Crystal, Symmetry, Theory, Remark, Electron effective mass [mₑ]
TiMoN₂O₂, C2/m, PBE, doubtful, 0.98